DFT results

Crystal; Space group; System; Functional; Lattice thermal conductivity within one 100 nm grain (a) [W/(m K)]; Lattice thermal conductivity within one 100 nm grain (b) [W/(m K)]; Lattice thermal conductivity within one 100 nm grain (c) [W/(m K)]
Ge₂SiAs₃; C2/m, monoclinic; at 600 K; r²SCAN+rVV10; 1.4; 9.8; 2.0
Mg3Fe2O7; Cmc21; at 600 K; r²SCAN+U; 2.2; 2.4; 2.2